First-principles data

Q: What does ωB97X-D3(BJ) give for the reactant complex of the gas-phase protolysis Rh(Me-amd)(CO)2 + N2H4 → Rh(NH2NH)(CO)2 + HMe-amd (singlet; HMe-amd: N,N'-dimethylacetamidine, Me-amd: N,N'-dimethylacetamidinate)?
A: The H-N distance (bond that the reaction forms) is 1.81 Å and the H-N Mayer bond order (bond that the reaction forms) is 0.10.

Q: What does ωB97X-D3(BJ) give for the exit-channel complex of the gas-phase silylation Sn(N(CH3)2)4 + SiH4 ⟶ Sn(N(CH3)2)3(SiH3) + HN(CH3)2 (calculated as a singlet)?
A: The H-N distance (bond that the reaction forms) is 1.02 Å and the H-N Mayer bond order (bond that the reaction forms) is 0.94.